- Ca2ZnCu11Ge4 (space group I4/mmm): GGA-PBEsol (remark: doubtful) E_mix (ref. CaCu6Ge2 and CaZn6Ge2, both P4/mmm) -27.34 meV per atom